Calculated properties

Within GGA-PBEsol, rubidium-site sodium (NaRb) in rubidium copper trifluoride (RbCuF3) (space group Cmmm) (1 in 6) is found to have a DOS near E_F (about ±0.4 eV) of 0.335 states/eV per atom.
a (001)-oriented Ag3TeS3 surface (space group P21/m) (8.1 Å film) was studied in r2SCAN+SOC, where its calculated electronic band gap equals 0.0 eV.
The (001) surface of PtCu8 (space group I4/mmm) (7.3 Å film) was studied in GGA-PBEsol (remark: doubtful), where its DOS near E_F (about ±0.2 eV) equals 0.355 states/eV per atom.
Hf2Ta5C7 (space group R-3m) was studied in r2SCAN+rVV10, where its DOS near E_F (about ±0.4 eV) equals 0.268 states/eV per atom.
W substituting for Zr in ZrS (space group P4/nmm) (25% W) was studied in LDA (remark: doubtful: the average over energy may be far from the value at the Fermi level itself, and can even change the other way), where its DOS near E_F (about ±0.4 eV) equals 0.664 states/eV per atom.
Within r²SCAN, BaIn2Ga (space group Amm2) is found to have an a of 7.512 Å, a b-axis length of 5.074 Å, a c lattice constant of 12.04 Å, a D_calc of 6.320 g/cm^3, a nearest-neighbor distance averaged over all atoms of 3.054 Å and a min. internuclear distance of 2.784 Å.
Within GGA-PBEsol, nitrogen-site chlorine (ClN) in Ti4SnSiN2 (space group P-6m2) (1 in 8) is found to have a substitution energy of 4.0 eV.
Within r2SCAN+SOC, a (110)-oriented Sc4RhGa3 surface (space group P4/mmm) (11.6 Å film) (remark: doubtful) is found to have a DOS near E_F (about ±0.2 eV) of 0.618 states/eV per atom.
Within GGA-PBEsol, BaAg2SnTe2SSe (space group P1) is found to have a heat of formation of -0.6 eV atom⁻¹.
Within HSE06, neutral antisite tellurium on the sulfur sublattice (TeS) (site 2 of 4) in Pb6S4SeTe (space group Cm) (36-atom cell, from the pure elements) (remark: doubtful: it includes the strain energy of another functional's geometry) is found to have a defect formation energy of 0.5 eV.
Within MACE-MPA-0 (machine-learned potential), the (100) surface of Hf2TiNbN4 (space group I-4m2) (11.0 Å film) is found to have a surface energy σ of 1.3 J m⁻².
potassium metaniobate (KNbO3) (space group P4mm) was studied in HSE06, where its a equals 3.955 Å and its c lattice constant equals 4.142 Å. In experiments on it, a = 3.997, c = 4.064 Å (tetragonal, phase above 224 C).